According to r2SCAN+rVV10, FeNiSb₂ [P3̄m1] has a net magnetic moment of 0.00 μB/atom. According to PBEsol+DMFT at 600 K, paramagnetic, YMnPO [P4/nmm] (double counting: following, kelvin: 600) has a gap of the paramagnet by DMFT of 0.3 eV, a paramagnet's largest lasting local moment along one axis by DMFT of 4.1 μB and a largest instantaneous local moment along one axis by DMFT of 4.24 μB. According to r2SCAN+rVV10, Cs2Ba8Te9 [R-3m] has a formation energy of -1.94 eV/atom. At the r2SCAN meta-GGA level, NaEr(PO₄)F [C2/m] (remark: 4f moments left out) shows a net magnetic moment of 0.00 μB/atom. According to GGA-PBE, Cs₂LiGaF₆ [P3̄m1] has a net magnetic moment of 0.00 μB/atom. At the r2SCAN+rVV10 level, BiMnSe2Br [R3m] shows a volume of 26.7 Å³/atom. According to r2SCAN+U, RbCrZrF₇ [Amm2] has a volume of 15.4 Å³/atom. At the r2SCAN meta-GGA level, C15b ZrNi₅ shows a density of 8.70 g/cm³, an energy above competing phases of 0 meV/atom, a cohesive energy of 5.13 eV/atom and a states at Fermi level of 0.68 per eV per atom. According to r2SCAN meta-GGA, Li₄MgO₃ [C222₁] has a computed least direct gap of 5.03 eV. At the r2SCAN linear response level, Ac₂NiCoO₆ [C2/m] (transition: Curie) shows a Curie-Weiss temperature by linear response of 492 K and a magnon bandwidth by linear response of 505 meV. According to HSE06 hybrid DFT, double perovskite Ca₂ZnWO₆ has a computed band gap of 4.70 eV. At the r2SCAN meta-GGA level, RbAgPd₂F₆ [R32] shows a computed band gap of 1.91 eV.